Simulation summary

| formula | symmetry | case | theory | remark | result | measured |
|---|---|---|---|---|---|---|
| HfPtSSe3 | - | sheet, +1% biaxial strain in its plane | HSE06@PBE | - | calculated E_gap 1.29 eV | - |
| Ge3 N8 Sn3 | C2 | - | HSE06@PBE | - | calculated smallest valence-to-conduction band gap at the same k-point 1.879 eV | - |
| Co1 Ir3 | Pmmm | - | PBE | - | volume 13.7 Å^3/atom | - |
| Mn1 O6 Sr2 Ti1 | P4/mmm | +0.8% biaxial strain in the (001) plane | PBE | not the ground state | magnetic moment per atom 0.30 μB per atom | - |
| NiFe7B4 | Cmm2 | - | PBEsol | - | volume 8.6 Å^3/atom | - |
| CsKMgSe2 | P-4m2 | at 4.5 GPa | HSE06@PBE | - | calculated E_gap 2.79 eV | - |
| Al1 In1 N2 | P3m1 | - | PBE | - | calculated smallest valence-to-conduction band gap at the same k-point 0.998 eV | Al0.5In0.5N (alloy, wurtzite, P63mc): optical gap = 2.56 eV (film, sputtered on sapphire, degenerate n-type 10^20-10^21 cm-3, Burstein-Moss shifted) |
| Al1 Bi1 Ga1 P1 | Pmm2 | - | PBE | - | Voigt–Reuss–Hill shear modulus 29.43 GPa; isotropic Young's modulus in the Voigt–Reuss–Hill (VRH) scheme 74.37 GPa; longitudinal wave velocity of the polycrystalline aggregate 4.168 km s⁻¹; isotropic aggregate V_S 2.361 km s⁻¹; Θ_D (elastic) 262.3 K | - |
| Cr2 Fe2 Ni1 | Fmm2 | - | PBE | - | ΔE_f 0.04 eV atom⁻¹ | - |
| Bi2 Pd1 | I4/mmm | +1.2% biaxial strain in the (001) plane | PBE+D3(BJ) | - | density of states within about 0.2 eV of the Fermi energy 0.392 states/eV per atom; average electron speed at the Fermi level 8.882 10⁵ m/s; strain energy E_s 2.147 meV/atom; mean in-plane stress σ_∥ (positive = tensile) 1.280 GPa | - |
| Mg1 O2 Zn1 | P3m1 | - | r²SCAN+D3(BJ) | - | calculated E_gap 2.34 eV | Mg0.5Zn0.5O (alloy): band gap = 4.5 eV (film) |
| Ni3 Pd1 | Fm-3m | at 4 GPa | MEAM (force field) | without LO-TO splitting | top zone-centre optical mode 285 cm^-1 | - |
| Au2 S4 Sn1 Zn1 | I-42m | - | HSE06 | - | calculated E_gap 0.28 eV | - |
| Co2 Nb1 Sc1 Sn2 | R3m | - | PBEsol | - | volume 18.0 Å^3/atom | - |
| C1 Si7 | C2/m | +0.75% biaxial strain in the (001) plane | PBEsol | - | density of states within about 0.4 eV of the Fermi energy 0.102 states/eV per atom; strain energy E_s 1.338 meV/atom; mean in-plane stress σ_∥ (positive = tensile) 1.638 GPa | - |
| Al1 Ga1 N1 Sb1 | R3m | - | PBE | - | ΔE_f -0.33 eV atom⁻¹ | - |